Calculated properties

Crystal, Symmetry, Functional, Result
Ba2Cu3O5, Cmmm, MACE-MPA-0 (machine-learned potential), G_H 46.08 GPa; polycrystalline Young's modulus (Hill) 118.1 GPa; Poisson's ratio from the Hill-averaged bulk and shear moduli 0.281; aggregate compressional wave velocity V_P 5.097 km/s; S-wave velocity of the polycrystalline material 2.812 km/s; elastic Debye temperature θ_D 373.9 K
CuCdHgAs₂O₈, P1, SevenNet-l3i5 (machine-learned potential), G_H 17.75 GPa; polycrystalline Young's modulus (Hill) 47.59 GPa; maximum zone-centre phonon frequency ω_max of the modelled cell 802.1 cm⁻¹; Poisson's ratio from the Hill-averaged bulk and shear moduli 0.341; aggregate compressional wave velocity V_P 3.611 km/s; S-wave velocity of the polycrystalline material 1.775 km/s
scandium vanadium boride ScVB₄, Immm, SevenNet-l3i5 (machine-learned potential), G_H 157.8 GPa; polycrystalline Young's modulus (Hill) 384.7 GPa; Poisson's ratio from the Hill-averaged bulk and shear moduli 0.219; aggregate compressional wave velocity V_P 10.01 km/s; S-wave velocity of the polycrystalline material 6.002 km/s; elastic Debye temperature θ_D 957.8 K
CsRbK₂Au₂Sb₂, Pm, MACE-MPA-0 (machine-learned potential), G_H 7.06 GPa; polycrystalline Young's modulus (Hill) 18.70 GPa; maximum zone-centre phonon frequency ω_max of the modelled cell 171.6 cm⁻¹; ΔH_mix relative to RbKAuSb (Ama2) and CsKAuSb (Ama2) 1.093 meV/atom; Poisson's ratio from the Hill-averaged bulk and shear moduli 0.324; aggregate compressional wave velocity V_P 2.308 km/s
copper sesquioxide, Fdd2, r²SCAN, G_H 54.37 GPa; polycrystalline Young's modulus (Hill) 141.2 GPa; Poisson's ratio from the Hill-averaged bulk and shear moduli 0.298; aggregate compressional wave velocity V_P 5.649 km/s; S-wave velocity of the polycrystalline material 3.028 km/s
YSc3S4, Pm-3m, PET-OMAD-S (machine-learned potential), G_H 51.94 GPa; polycrystalline Young's modulus (Hill) 133.6 GPa; maximum zone-centre phonon frequency ω_max of the modelled cell 377.3 cm⁻¹; ΔH_mix relative to ScS (Fm-3m) and YS (Fm-3m) 32.54 meV/atom; Poisson's ratio from the Hill-averaged bulk and shear moduli 0.286; aggregate compressional wave velocity V_P 6.535 km/s
strontium platinum oxide SrPtO₃, Cmcm, GAM, G_H 67.20 GPa; polycrystalline Young's modulus (Hill) 172.0 GPa; Poisson's ratio from the Hill-averaged bulk and shear moduli 0.280; aggregate compressional wave velocity V_P 5.126 km/s; S-wave velocity of the polycrystalline material 2.833 km/s
YInGaAlN₄, Pm, GGA-PBEsol, G_H 53.48 GPa; polycrystalline Young's modulus (Hill) 142.7 GPa; maximum zone-centre phonon frequency ω_max of the modelled cell 706.4 cm⁻¹; ΔH_mix relative to YGa₂AlN₄ (Pmm2) and YIn₂AlN₄ (Pmm2) 0.863 meV/atom; Poisson's ratio from the Hill-averaged bulk and shear moduli 0.334; aggregate compressional wave velocity V_P 6.236 km/s